| Compound | Symmetry | System | Functional | Result |
|---|---|---|---|---|
| KPtRbTe2 | Imm2 | sodium on the rubidium site (Na_Rb), 1 in every 8 substituted | DFT-HSE06 | substitutional energy 0.46 eV |
| Ga2Rh3S2 | R-3m | - | DFT-HSE06 | bulk modulus 125 GPa |
| ordered Ba0.8Sr0.2Zn(101) | P4/mmm | film thickness 11.6 Å | PET-OMAD-S (machine-learned potential) | γ_surf 0.55 J/m2 |
| AgIr4Rh2 | Amm2 | - | PET-OMat-S (machine-learned potential) | bulk modulus 245 GPa |
| Pb3S4Sn(010) | P21/m | film thickness 10.3 Å | DFT-PBEsol | γ_surf 0.44 J/m2 |
| HfZr4CN4 | I4mm | O substituting for N (site 2 of 4), 1 in 20 | DFT-HSE06 | substitutional energy -1.50 eV |
| EuHgPb | P63mc | (10-10) surface, 4.3 Å film | DFT-PBEsol | average nearest-neighbour interatomic distance 3.016 angstrom; slab thickness between the outermost nuclei 3.197 angstrom; shortest interatomic contact 2.873 angstrom |
| S4SnV(001) | P21/c | film thickness 12.4 Å | DFT-HSE06 | theoretical electronic band gap 0.00 eV |